Q: What does DFT (r2SCAN) give for Sc3Mn8Al in P1?
A: The maximum sphere-projected spin moment is 3.53 μ_B.